{"compound": "Hf2ZrPt2", "space_group": "P4/mbm", "method": "DFT-r2SCAN", "NN Hf–Pt separation [angstrom]": 2.75, "NN Zr–Pt separation [angstrom]": 2.99}
{"compound": "cubic Al3Tm", "space_group": "Pm-3m, No. 221", "method": "DFT-r2SCAN", "NN Tm–Al separation [angstrom]": 2.97}
{"compound": "K2CuPt2O6", "space_group": "C2/m", "method": "DFT-r2SCAN", "NN Cu–O separation [angstrom]": 1.98, "NN Pt–O separation [angstrom]": 2.03, "NN K–O separation [angstrom]": 2.65}
{"compound": "monoclinic BiC2O6Sr", "space_group": "C2/c, No. 15", "method": "DFT-r2SCAN", "NN C–O separation [angstrom]": 1.27, "NN Bi–O separation [angstrom]": 2.39, "NN Sr–O separation [angstrom]": 2.52}
{"compound": "orthorhombic Mg6Pd5Pt", "space_group": "Cmmm, No. 65", "method": "DFT-r2SCAN", "NN Mg–Pt separation [angstrom]": 2.71, "NN Mg–Pd separation [angstrom]": 2.72}
{"compound": "orthorhombic EuInPt", "space_group": "Pnma, No. 62", "method": "DFT-r2SCAN", "NN Pt–In separation [angstrom]": 2.80, "NN Eu–Pt separation [angstrom]": 3.08}
{"compound": "Ba3Ho2OsO9", "space_group": "P-3m1", "method": "DFT-r2SCAN", "NN Os–O separation [angstrom]": 1.92, "NN Ho–O separation [angstrom]": 2.14, "NN Ba–O separation [angstrom]": 2.89}
{"compound": "monoclinic Co3Ir5", "space_group": "C2/c, No. 15", "method": "DFT-r2SCAN", "NN Co–Ir separation [angstrom]": 2.59, "shortest Ir–Ir bond length [angstrom]": 2.62}